DFT results

Within r2SCAN+rVV10, the (11-23) surface of AgSbTe2 (space group R-3m) (remark: perhaps lowered by a distortion) is found to have a γ_surf of 0.46 J m-2.

cuspidine-type Ga2Gd4O9 was studied in HSE06, on the structure from r2SCAN, of the electrons alone, at long wavelengths, where its refractive index n equals 1.890 and its linear birefringence equals 0.027.